First-principles data

Crystal; Symmetry; Functional; Result
Bi1 F7 Ru1; I4/m; r2SCAN+rVV10; "crystallographic density D_x 5.62 g/cm3; energy above the convex hull of competing phases 118 meV per atom; crystal binding energy relative to isolated atoms 3.87 eV atom⁻¹"
Cr2 Sn1 Te5; P2₁/m; r2SCAN+rVV10; "crystallographic density D_x 6.17 g/cm3; energy above the convex hull of competing phases 48 meV per atom; crystal binding energy relative to isolated atoms 3.25 eV atom⁻¹; density of states at the Fermi level 0.19 per eV per atom"